formula, space group, system, method, remark, result
SnVS₂Se₂, -, "free-standing 2D crystal, fixed SnHfS₂Se₂ cell", PBEsol, -, "mean nearest-neighbour distance 2.447 angstrom; thickness excluding van der Waals radii 2.998 angstrom; ⟨dNN⟩ (V site, 6-fold coordination) 2.472 angstrom"
monoclinic TiWAl₆, C2/m, "uniaxial strain ∥ [010]: +3%, transverse dimensions constant", r2SCAN, -, mean nearest-neighbour distance 2.721 angstrom; shortest Ti–X distance (X in the first shell) 2.725 angstrom; longest center-to-vertex distance in the Ti coordination polyhedron 2.856 angstrom
tetragonal RbAgO, I4/mmm, fixed CsAgO cell, PBEsol, -, "mean nearest-neighbour distance 2.318 angstrom; ⟨dNN⟩ (Rb site, 4-fold coordination) 2.974 angstrom"
rhombohedral Ga₃AlO₆, R3, "uniaxial strain ∥ [1-100]: +2.4%, transverse dimensions constant", PBEsol, -, mean nearest-neighbour distance 1.918 angstrom; shortest Ga–X distance (X in the first shell) 1.925 angstrom; longest center-to-vertex distance in the Ga coordination polyhedron 2.135 angstrom
rhombohedral MnFe₂Si, R-3m, "(11-20) in-plane biaxial strain of +1.5%, no out-of-plane cell relaxation", PBE, doubtful, mean nearest-neighbour distance 2.423 angstrom; shortest Mn–X distance (X in the first shell) 2.431 angstrom; longest center-to-vertex distance in the Mn coordination polyhedron 2.462 angstrom
tetragonal AlAg, P4/nmm, fixed AlCu cell, PBEsol, -, "mean nearest-neighbour distance 2.547 angstrom; ⟨dNN⟩ (Ag site, 10-fold coordination) 2.619 angstrom"
trigonal HfTaAlC, P-3m1, "uniaxial strain ∥ [0001]: +2.4%, transverse dimensions constant", PBE, -, mean nearest-neighbour distance 2.404 angstrom; shortest Al–X distance (X in the first shell) 2.931 angstrom; longest center-to-vertex distance in the Al coordination polyhedron 3.186 angstrom
monoclinic Ti₂GeSi₃, C2, "(001) in-plane biaxial strain of -4.5%, no out-of-plane cell relaxation", PBEsol, -, mean nearest-neighbour distance 2.514 angstrom; shortest Ti–X distance (X in the first shell) 2.520 angstrom; longest center-to-vertex distance in the Ti coordination polyhedron 2.674 angstrom
TiV4Mo, F-43m, "+1.6% uniaxial strain along [001], other dimensions held", PBEsol, -, mean nearest-neighbour distance 2.602 angstrom; shortest V–X distance (X in the first shell) 2.459 angstrom; longest center-to-vertex distance in the V coordination polyhedron 2.486 angstrom
bismuth ruthenate pyrochlore, -, "(001) in-plane biaxial strain of +1%, no out-of-plane cell relaxation", LDA, -, mean nearest-neighbour distance 2.042 angstrom; shortest Bi–X distance (X in the first shell) 2.218 angstrom; longest center-to-vertex distance in the Bi coordination polyhedron 2.218 angstrom
tin(II) selenide, -, "free-standing 2D crystal, biaxial strain ε∥ = -2%", PBE, -, mean nearest-neighbour distance 2.731 angstrom; thickness excluding van der Waals radii 2.788 angstrom; shortest Se–X distance (X in the first shell) 2.731 angstrom
orthorhombic WTiO₄, Cmmm, "uniaxial strain ∥ [010]: +3%, transverse dimensions constant", PBE, -, mean nearest-neighbour distance 2.003 angstrom; shortest O–X distance (X in the first shell) 1.977 angstrom; longest center-to-vertex distance in the O coordination polyhedron 2.103 angstrom
CaGa2, R-3m, on the lattice of CaSi2, PBEsol, -, "mean nearest-neighbour distance 2.669 angstrom; ⟨dNN⟩ (Ga site, 3-fold coordination) 2.515 angstrom"
cubic CdPtAgGa, F-43m, fixed InPtAgGa cell, PBEsol, -, "mean nearest-neighbour distance 2.821 angstrom; ⟨dNN⟩ (Cd site, 8-fold coordination) 2.821 angstrom"
LuPtCd2, P4/mmm, on the lattice of LuPtIn2, PBEsol, -, "mean nearest-neighbour distance 2.992 angstrom; ⟨dNN⟩ (Cd site, 12-fold coordination) 3.062 angstrom"
tetragonal BaFe₂PSb, I4mm, fixed BaFe₂PAs cell, PBEsol, -, "mean nearest-neighbour distance 2.420 angstrom; ⟨dNN⟩ (Sb site, 4-fold coordination) 2.434 angstrom"
orthorhombic CoNiGe₂, Pmc2₁, fixed PdNiGe₂ cell, LDA, -, "mean nearest-neighbour distance 2.354 angstrom; ⟨dNN⟩ (Co site, 10-fold coordination) 2.597 angstrom"
Nb₂Se₃Te, -, "free-standing 2D crystal, biaxial strain ε∥ = +3%", PBE, -, mean nearest-neighbour distance 2.661 angstrom; thickness excluding van der Waals radii 3.515 angstrom; shortest Se–X distance (X in the first shell) 2.614 angstrom; longest center-to-vertex distance in the Se coordination polyhedron 2.658 angstrom
Sn2PbSi5, Pm, on the lattice of Sn2GeSi5, PBE, -, "mean nearest-neighbour distance 2.409 angstrom; ⟨dNN⟩ (Pb site, 4-fold coordination) 2.648 angstrom"
Cu2InScO4, P-3m1, on the lattice of Cu2InAlO4, PBE, -, "mean nearest-neighbour distance 1.885 angstrom; ⟨dNN⟩ (Sc site, 6-fold coordination) 2.075 angstrom"
orthorhombic TiGeO₄, Cmmm, "(001) in-plane biaxial strain of +1.6%, no out-of-plane cell relaxation", PBE, -, mean nearest-neighbour distance 1.936 angstrom; shortest Ti–X distance (X in the first shell) 1.950 angstrom; longest center-to-vertex distance in the Ti coordination polyhedron 2.056 angstrom
monoclinic HfNbN₂, C2/m, "uniaxial strain ∥ [100]: +2.4%, transverse dimensions constant", PBE, -, mean nearest-neighbour distance 2.241 angstrom; shortest Hf–X distance (X in the first shell) 2.248 angstrom; longest center-to-vertex distance in the Hf coordination polyhedron 2.294 angstrom
monoclinic YSc₂Ga₃N₆, C2, fixed YSc₂Al₃N₆ cell, PBEsol, -, "mean nearest-neighbour distance 2.095 angstrom; ⟨dNN⟩ (Ga site, 6-fold coordination) 2.151 angstrom"
monoclinic Zn₄S₃O, Cm, "(010) in-plane biaxial strain of +2.4%, no out-of-plane cell relaxation", PBEsol, -, mean nearest-neighbour distance 2.182 angstrom; shortest O–X distance (X in the first shell) 2.044 angstrom; longest center-to-vertex distance in the O coordination polyhedron 2.146 angstrom